Calculated properties

DFT (LDA) predicts that a (001) thin film of Fe5Ni6Ge (≈10-Å-thick layer, indices in the ordered crystal's lattice basis) has a work function of 4.63 eV.
DFT-r2SCAN gives MgSn2(110) surface (C2/m) (6.1 Å thick film) a work function of 3.83 eV.
DFT-PBEsol predicts that Ca5LaN4(010) surface (C2/m) (3.6 Å thick film) has a work function of 2.16 eV.
DFT-HSE06 predicts that RbMnP(100) surface (P4/nmm) (13.4 Å thick film) (remark: doubtful) has a work function of 2.59 eV.
DFT (LDA) gives Cl substituting for Te in a sheet of Sc2PTe2 (12.5% Cl) a work function of 5.70 eV.
DFT-HSE06 gives the (10-11) surface of Ca4S3 (R-3m) (6.8 Å film) (remark: doubtful) a work function of 3.64 eV.
r²SCAN+SOC predicts that the (110) surface of Ir4CuAl5 (P4/mmm) (6.3 Å film) has a work function of 5.01 eV.
r²SCAN+SOC predicts that Au4Al(001) surface (I4/m) (9.5 Å thick film) has a work function of 4.50 eV.
DFT-PBEsol gives MoCr(110) surface (Pm-3m) (10.5 Å thick film) a work function of 4.69 eV.
WC predicts that the (10-10) surface of BaNiGa2 (R-3m) (6.0 Å film) has a work function of 2.73 eV.
r²SCAN+SOC gives Y6GaSn2(10-10) surface (P-62m) (14.2 Å thick film) a work function of 2.95 eV.
DFT-PBEsol predicts that HfNb2Mo(110) surface (P4/mmm) (4.6 Å thick film) has a work function of 4.39 eV.
DFT-HSE06 predicts that a sheet of ZrTi2Te6 (P-31m) (1 layer) (remark: doubtful) has a work function of 4.77 eV.
DFT (LDA) predicts that an atomically thin sheet of VCl3 (P-31m) (2-layer-thick film) has a work function of 5.97 eV.
r²SCAN+rVV10 predicts that Ru2Si(001) surface (C2/m) (5.4 Å thick film) has a work function of 4.68 eV.
HSE12 gives VSn2(0001) surface (P6_222) (7.3 Å thick film) (remark: doubtful) a work function of 4.21 eV.
DFT-HSE06 gives LaPdSn2(001) surface (Cmcm) (6.9 Å thick film) a work function of 4.01 eV.
DFT-r2SCAN predicts that BaMg2Ga6(100) surface (Immm) (4.3 Å thick film) has a work function of 3.15 eV.
DFT (LDA) gives a (101) thin film of BaRu2As2 (≈8-Å-thick layer, indices in the ordered crystal's lattice basis) a work function of 4.46 eV.
DFT-r2SCAN gives the (110) surface of LiLuNiGe (F-43m) (4.3 Å film) a work function of 3.19 eV.
DFT-HSE06 predicts that a (010) thin film of Ba2PtAuAl4 (slab thickness of about 8 Å, indexed in the ordered cell, Al atoms nearest the surface replaced with Sn) (remark: doubtful: this k-mesh is coarse for a metal) has a work function of 3.78 eV.
HSE12s gives Sc4ZrNi5(101) surface (P4/mmm) (6.1 Å thick film) a work function of 3.80 eV.
DFT-PBEsol gives the (11-20) surface of Ru5Ni3 (P3m1) (6.6 Å film) a work function of 4.60 eV.
DFT-HSE06 gives Nb5Al(010) surface (Cmmm) (20.4 Å thick film) a work function of 4.88 eV.